Calculated properties

## ditungsten nitride [P63/mmc], S(N) defect, sublattice concentration 1/8
PBEsol results
ΔE_sub: 1.75 eV

## Au6Sn2Bi [C2/c], Sb substituting for Bi, 1 in 4
r2SCAN+rVV10 results
ΔE_sub: 0.09 eV

## HgCd3SeTe3 [P3m1], P(Te) defect (next to 4 Cd), sublattice concentration 1/12
BEEF-vdW results
ΔE_sub: 1.48 eV

## CaGe2O5 [Pbam], Cd substituting for Ge (5-fold site), 1 in 8
r2SCAN results
ΔE_sub: 5.31 eV

## Pt3S2Se4, Te(Se) defect (site 1 of 2) in a sheet, sublattice concentration 1/12
r2SCAN results
ΔE_sub: 0.17 eV

## LiO8 [P-1], K substituting for Li, 1 in 4
rVV10 results
ΔE_sub: -0.01 eV

## α-elemental chromium, Cu(Cr) defect, sublattice concentration 1/32
PBEsol results
ΔE_sub: 1.26 eV

## Al4TiHf [F-43m], Zn(Al) defect, sublattice concentration 1/32
PET-OMAD-S (machine-learned potential) results
ΔE_sub: -0.07 eV

## CuScBaTe3 [Cmcm], La(Ba) defect, sublattice concentration 1/6
HSE06 results
remark: doubtful: it includes the strain energy of another functional's geometry
ΔE_sub: 0.92 eV

## hexagonal indium mononitride, Na(In) defect, sublattice concentration 1/24
vdW-DF-cx results
remark: doubtful: it includes the strain energy of another functional's geometry
ΔE_sub: 3.34 eV

## CuBa2O3 [Immm], Ta(Cu) defect, sublattice concentration 1/5
SevenNet-l3i5 (machine-learned potential) results
ΔE_sub: -3.66 eV

## PdCoY2C [P4/mmm], Zn(Pd) defect, sublattice concentration 1/6
r2SCAN+rVV10 results
ΔE_sub: 0.79 eV

## L12 AuCu3 [Pm-3m], Ti substituting for Au, 1 in 8
r2SCAN+D3(BJ) results
remark: doubtful
ΔE_sub: 0.20 eV

## Al2CaSe4 [Cccm], Zn(Al) defect, sublattice concentration 1/12
SevenNet-0 (machine-learned potential) results
ΔE_sub: 1.35 eV

## CuPd4Sr2Ge3 [C222], Fe(Pd) defect (site 2 of 3), sublattice concentration 1/12
r2SCAN results
ΔE_sub: 1.15 eV

## Ir3Sc5 [P-1], Hf(Sc) defect (site 2 of 3), sublattice concentration 1/20
MS-B86bl results
remark: doubtful: it includes the strain energy of another functional's geometry
ΔE_sub: 0.05 eV

## ZrHf3CN2 [R3m], Cl(N) defect (next to 6 Hf), sublattice concentration 1/8
PBEsol results
ΔE_sub: 3.51 eV

## Al3NP2 [Imm2], Zn(Al) defect (next to 2 N), sublattice concentration 1/27
r2SCAN+SOC results
ΔE_sub: 1.49 eV

## Ti3Sn [Pm-3m], Rh substituting for Ti, 1 in 24
r2SCAN+SOC results
ΔE_sub: -0.26 eV

## D022 vanadium trialuminide, Hg(Al) defect (site 2 of 2), sublattice concentration 1/27
LDA results
remark: doubtful: it includes the strain energy of another functional's geometry
ΔE_sub: 0.97 eV

## Ru2Sr2As2N [C2/m], Ge(As) defect, sublattice concentration 1/8
HSE06 results
remark: doubtful: it includes the strain energy of another functional's geometry
ΔE_sub: 0.55 eV

## La6GeTe5 [C2/m], Se(Te) defect (site 3 of 3), sublattice concentration 1/15
PBEsol results
ΔE_sub: -0.63 eV

## rubidium cobalt trichloride [P63/mmc], Cu(Co) defect, sublattice concentration 1/6
MACE-MPA-0 (machine-learned potential) results
ΔE_sub: 0.33 eV

## GaCoTaLi [F-43m], Mo(Ta) defect, sublattice concentration 1/8
LDA results
remark: doubtful: it includes the strain energy of another functional's geometry
ΔE_sub: 1.45 eV